| crystal | system | theory | remark | polarization switching barrier [meV per formula unit] | energy of the polarization-reversed state with respect to the starting state, for a fixed dopant arrangement [meV per formula unit] | spontaneous polarisation along c, taken as half the switched charge [μC cm⁻²] |
|---|---|---|---|---|---|---|
| polar orthorhombic (Pca21) HfO2 with Ba on 6.25% of the cation sites and Nb on 12.5% of the cation sites | stress-free, one quasi-random Hf26Nb4Ba2O64 cell, uniform polarization reversal with the polar and spacer layers swapping roles | r2SCAN+rVV10 | not checked against measurements | 54.8 | -5.2 | 49.7 |